DFT results

r2SCAN with HSE06 band edges gives a sulfur-on-oxygen substitution in K3SeO4F (I4/mcm) (remark: further charges may be stable) an unpaired electron count at charge +2 of 0.00, an unpaired electron count at charge +1 of 1 and an unpaired electron count at charge 0 of 0.00.

r2SCAN+rVV10 gives Ge4SiS6 (Cc) a calculated smallest direct band-gap energy Eg,dir of 1.85 eV.

DFT (r2SCAN) predicts that the (001) surface of Ba2BiCu2S5 (C2/m) (ending in Ba over CuS) has a vacuum work function of 3.79 eV.

r2SCAN+rVV10 gives a (101) slab of Bi2Mn2Ba (I4/mmm) (outermost layer half a layer of Ba, subsurface Mn) an outward relaxation of surface Ba atoms relative to the slab center of -0.44 Å.

DD-RSH-CAM predicts that the hydrogen interstitial in Ga2TeS2 (Cc) has a trap level Et − Ev (+/-) of 1.91 eV and a trap depth Ec − Et (+/-) of 0.99 eV.

r2SCAN with HSE06 band edges gives a missing oxygen atom in BiPO4 (P2_1/m) (Wyckoff position 4f (0.17, 0.58, 0.21), growth conditions most favorable for the defect) (remark: further charges may be stable) a defect formation enthalpy with the Fermi energy at midgap of 1.47 eV.

r2SCAN+rVV10 gives a (012) slab of BiN2F3 (P2_1/m) (outermost layer Bi, subsurface NF) an outward relaxation of surface Bi atoms relative to the slab center of -0.09 Å.

hybrid DFT (HSE06) predicts that a (001) slab of Nb2Li6O7 (P-1) (outermost layer Li, subsurface O, from the bulk band edges) (remark: The ionisation energy lies outside the usual range, so it may be wrong) has an ionization potential (IP) of 2.21 eV.